{"formula": "half-Heusler MnCoSb", "xc": "r2SCAN meta-GGA", "enthalpy of formation [eV per atom]": -0.14}
{"formula": "Zr3GeO", "sg": "Cmcm", "xc": "linear response in r²SCAN", "λep": 0.34}
{"formula": "Zn2SnGeP4", "sg": "I-4, #82", "case": "(102) face", "xc": "r2SCAN meta-GGA", "surface formation energy [J m⁻²]": 0.89}
{"formula": "Na5AsSe4Br2", "sg": "Amm2, #38", "case": "(111) face", "xc": "r²SCAN+rVV10", "remark": "may be polar", "surface formation energy [J m⁻²]": 0.36}